Calculated properties

r2SCAN gives an O atom (bonded to 2 In, 1 Ga and 1 Zn; 3.82 Å from the defect) at an O vacancy (charge +2; the missing O was bonded to 2 In, 1 Ga and 1 Zn; nearest metals Zn at 1.9 Å, Ga at 2.0 Å, In at 2.3 Å, In at 3.1 Å and In at 3.6 Å) in amorphous InGaZnO4 of low density (5.24 g/cm³) (remark: not checked against measurements; a learned potential made the glass; includes a lasting rearrangement of the glass; without the cell's charged background, about 0.2 eV higher per unit of positive charge; with the core hole its sign may differ) an initial-state O 1s binding-energy shift (relative to its element's mean in the defect-free film) of 0.35 eV and an initial-state O 1s binding-energy shift (relative to the same atom without the defect) of 0.46 eV.
r2SCAN gives an O atom (bonded to 3 In and 1 Ga; 3.70 Å from the defect) at interstitial H (charge +1; as a hydroxyl; nearest metals In at 2.5 Å, In at 2.6 Å, In at 2.8 Å, In at 2.9 Å and In at 2.9 Å) in amorphous multicomponent oxide with In, Ga and Zn cations in a mole ratio of 10:1:1 (remark: not checked against measurements; a learned potential made the glass; the structure isn't a minimum in HSE06; includes a lasting rearrangement of the glass; without the cell's charged background, about 0.2 eV higher per unit of positive charge; with the core hole its sign may differ) an initial-state O 1s binding-energy shift (relative to its element's mean in the defect-free film) of 0.56 eV and an initial-state O 1s binding-energy shift (relative to the same atom without the defect) of 0.41 eV.
r2SCAN gives an O atom (bonded to 2 In and 2 Ga; 3.01 Å from the defect) at an O vacancy holding one H (charge +1; as H on metal; the missing O was bonded to 4 In; nearest metals In at 2.2 Å, In at 2.3 Å, In at 2.4 Å, In at 2.5 Å and In at 3.7 Å) in amorphous oxide of In and Ga in the atomic ratio 1:1 (remark: not checked against measurements; a learned potential made the glass; without the cell's charged background, about 0.2 eV higher per unit of positive charge; with the core hole its sign may differ) an initial-state O 1s binding-energy shift (relative to its element's mean in the defect-free film) of -0.12 eV and an initial-state O 1s binding-energy shift (relative to the same atom without the defect) of -0.04 eV.
r2SCAN gives an O atom (bonded to 2 Ga and 1 Zn; 3.06 Å from the defect) at interstitial H (charge -1; as a hydroxyl; nearest metals Zn at 2.2 Å, In at 2.5 Å, In at 2.6 Å, Ga at 2.7 Å and Zn at 2.7 Å) in amorphous multicomponent oxide with In, Ga and Zn cations in a mole ratio of 2:2:1 (remark: not checked against measurements; a learned potential made the glass; metals trap two of the electrons, and in HSE06 such forms are almost never as stable as charge +1; includes a lasting rearrangement of the glass; without the cell's charged background, about 0.2 eV higher per unit of positive charge; with the core hole its sign may differ) an initial-state O 1s binding-energy shift (relative to its element's mean in the defect-free film) of -0.06 eV and an initial-state O 1s binding-energy shift (relative to the same atom without the defect) of 0.11 eV.
r2SCAN predicts that an O atom (bonded to 3 In; 3.78 Å from the defect) at interstitial H (charge -1; as a hydroxyl; nearest metals Ga at 2.4 Å, In at 2.4 Å, Ga at 2.4 Å, In at 2.7 Å and Ga at 2.7 Å) in amorphous oxide of In and Ga in the atomic ratio 2:1 (remark: not checked against measurements; a learned potential made the glass; the structure isn't a minimum in HSE06; metals trap two of the electrons, and in HSE06 such forms are almost never as stable as charge +1; without the cell's charged background, about 0.2 eV higher per unit of positive charge; with the core hole its sign may differ) has an initial-state O 1s binding-energy shift (relative to its element's mean in the defect-free film) of 0.10 eV and an initial-state O 1s binding-energy shift (relative to the same atom without the defect) of -0.02 eV.
r2SCAN predicts that an O atom (bonded to 2 In and 2 Zn; 3.61 Å from the defect) at an O vacancy (charge 0; the missing O was bonded to 3 In; nearest metals In at 1.8 Å, In at 1.9 Å, In at 2.5 Å, In at 3.2 Å and Zn at 3.5 Å) in amorphous In-Ga-Zn oxide (In:Ga:Zn = 2:1:2) (remark: not checked against measurements; a learned potential made the glass; with the core hole its sign may differ) has an initial-state O 1s binding-energy shift (relative to its element's mean in the defect-free film) of -0.52 eV and an initial-state O 1s binding-energy shift (relative to the same atom without the defect) of -0.17 eV.
r2SCAN predicts that an O atom (bonded to 1 In and 2 Ga; to 1 In and 3 Ga without the defect; 2.50 Å from the defect) at interstitial H (charge -1; as H on metal; nearest metals Ga at 1.5 Å, Ga at 1.9 Å, Ga at 3.1 Å, Ga at 3.6 Å and In at 3.8 Å) in amorphous In-Ga-Zn oxide (In:Ga:Zn = 2:3:1) (remark: not checked against measurements; a learned potential made the glass; usually not the lowest form at this charge; includes a lasting rearrangement of the glass; without the cell's charged background, about 0.2 eV higher per unit of positive charge; with the core hole its sign may differ) has an initial-state O 1s binding-energy shift (relative to its element's mean in the defect-free film) of -0.03 eV and an initial-state O 1s binding-energy shift (relative to the same atom without the defect) of 0.23 eV.
r2SCAN gives an O atom (bonded to 3 In; 3.08 Å from the defect) at an O vacancy holding two H (charge +2; as one H on metal and a hydroxyl; the missing O was bonded to 2 In and 1 Ga; nearest metals In at 2.1 Å, In at 2.4 Å, Ga at 2.4 Å, Ga at 3.2 Å and Zn at 3.5 Å) in amorphous multicomponent oxide with In, Ga and Zn cations in a mole ratio of 3:1:2 (remark: not checked against measurements; a learned potential made the glass; without the cell's charged background, about 0.2 eV higher per unit of positive charge; with the core hole its sign may differ) an initial-state O 1s binding-energy shift (relative to its element's mean in the defect-free film) of -0.30 eV and an initial-state O 1s binding-energy shift (relative to the same atom without the defect) of 0.17 eV.
r2SCAN gives an O atom (bonded to 1 In, 1 Ga and 2 Zn; 3.80 Å from the defect) at interstitial H (charge +1; as a hydroxyl; nearest metals Zn at 2.3 Å, Ga at 2.4 Å, Ga at 2.7 Å, Zn at 2.9 Å and Zn at 3.1 Å) in amorphous multicomponent oxide with In, Ga and Zn cations in a mole ratio of 1:1:2 (remark: not checked against measurements; a learned potential made the glass; includes a lasting rearrangement of the glass; without the cell's charged background, about 0.2 eV higher per unit of positive charge; with the core hole its sign may differ) an initial-state O 1s binding-energy shift (relative to its element's mean in the defect-free film) of 0.28 eV and an initial-state O 1s binding-energy shift (relative to the same atom without the defect) of 0.19 eV.
r2SCAN gives an O atom (bonded to 2 Ga and 2 Zn; 3.12 Å from the defect) at an O vacancy holding one H (charge -1; as H on metal; the missing O was bonded to 2 Ga and 2 Zn; nearest metals Ga at 1.3 Å, Zn at 1.8 Å, Zn at 2.1 Å, Zn at 3.2 Å and Zn at 3.4 Å) in amorphous Ga-Zn oxide (Ga:Zn = 1:1) (remark: not checked against measurements; a learned potential made the glass; metals trap two of the electrons, and in HSE06 such forms are almost never as stable as charge +1; without the cell's charged background, about 0.2 eV higher per unit of positive charge; with the core hole its sign may differ) an initial-state O 1s binding-energy shift (relative to its element's mean in the defect-free film) of 0.29 eV and an initial-state O 1s binding-energy shift (relative to the same atom without the defect) of -0.30 eV.
r2SCAN predicts that an O atom (bonded to 3 In and 1 Zn; 3.90 Å from the defect) at interstitial H (charge -1; as H on metal; nearest metals In at 1.8 Å, In at 2.0 Å, In at 2.9 Å, In at 2.9 Å and In at 3.0 Å) in amorphous oxide of In and Zn in the atomic ratio 1:1 (remark: not checked against measurements; a learned potential made the glass; usually not the lowest form at this charge; without the cell's charged background, about 0.2 eV higher per unit of positive charge; with the core hole its sign may differ) has an initial-state O 1s binding-energy shift (relative to its element's mean in the defect-free film) of 0.12 eV and an initial-state O 1s binding-energy shift (relative to the same atom without the defect) of -0.01 eV.
r2SCAN predicts that an O atom (neighbours Zn at 1.94 Å (which has 4 O), Zn at 1.98 Å (4 O), Zn at 1.99 Å (5 O), Zn at 2.15 Å (4 O); 3.55 Å from the defect) at an O vacancy (charge 0; the missing O was bonded to 4 Zn; nearest metals Zn at 1.5 Å, Zn at 1.9 Å, Zn at 2.2 Å, Zn at 2.3 Å and Zn at 3.3 Å) in amorphous oxide of In and Zn in the atomic ratio 1:3 (remark: not checked against measurements; a learned potential made the glass; includes a lasting rearrangement of the glass; with the core hole its sign may differ) has an initial-state O 1s binding-energy shift (relative to its element's mean in the defect-free film) of -0.13 eV and an initial-state O 1s binding-energy shift (relative to the same atom without the defect) of -0.32 eV.
r2SCAN predicts that an O atom (bonded to 3 In and 1 Zn; to 4 In without the defect; 1.46 Å from the defect) at an O vacancy holding one H (charge +1; as H on metal; the missing O was bonded to 3 In and 1 Zn; nearest metals Zn at 1.6 Å, In at 2.1 Å, In at 2.6 Å, Zn at 3.0 Å and In at 3.0 Å) in amorphous multicomponent oxide with In, Ga and Zn cations in a mole ratio of 5:1:3 (remark: not checked against measurements; a learned potential made the glass; without the cell's charged background, about 0.2 eV higher per unit of positive charge; with the core hole its sign may differ) has an initial-state O 1s binding-energy shift (relative to its element's mean in the defect-free film) of -0.06 eV and an initial-state O 1s binding-energy shift (relative to the same atom without the defect) of -0.30 eV.
r2SCAN predicts that an O atom (bonded to 1 In and 2 Ga; 3.02 Å from the defect) at interstitial H (charge -1; as H on metal; nearest metals Ga at 1.6 Å, Ga at 2.5 Å, Zn at 2.8 Å, Zn at 2.9 Å and Zn at 3.4 Å) in amorphous In-Ga-Zn oxide (In:Ga:Zn = 1:3:2) (remark: not checked against measurements; a learned potential made the glass; usually not the lowest form at this charge; includes a lasting rearrangement of the glass; without the cell's charged background, about 0.2 eV higher per unit of positive charge; with the core hole its sign may differ) has an initial-state O 1s binding-energy shift (relative to its element's mean in the defect-free film) of -0.05 eV and an initial-state O 1s binding-energy shift (relative to the same atom without the defect) of -0.24 eV.
r2SCAN predicts that an O atom (bonded to 3 In and 1 Zn; 3.72 Å from the defect) at interstitial H (charge +1; as a hydroxyl; nearest metals Zn at 2.6 Å, In at 2.6 Å, In at 2.6 Å, Zn at 3.0 Å and Ga at 3.0 Å) in amorphous multicomponent oxide with In, Ga and Zn cations in a mole ratio of 2:1:1 (remark: not checked against measurements; a learned potential made the glass; without the cell's charged background, about 0.2 eV higher per unit of positive charge; with the core hole its sign may differ) has an initial-state O 1s binding-energy shift (relative to its element's mean in the defect-free film) of 0.27 eV and an initial-state O 1s binding-energy shift (relative to the same atom without the defect) of 0.16 eV.
r2SCAN predicts that an O atom (bonded to 3 In; 2.95 Å from the defect) at an O vacancy holding one H (charge +1; as H on metal; the missing O was bonded to 4 In; nearest metals In at 1.8 Å, In at 2.6 Å, In at 2.6 Å, In at 3.6 Å and In at 3.6 Å) in In2O3 in the amorphous phase (remark: not checked against measurements; a learned potential made the glass; includes a lasting rearrangement of the glass; without the cell's charged background, about 0.2 eV higher per unit of positive charge; with the core hole its sign may differ) has an initial-state O 1s binding-energy shift (relative to its element's mean in the defect-free film) of -0.35 eV and an initial-state O 1s binding-energy shift (relative to the same atom without the defect) of -0.07 eV.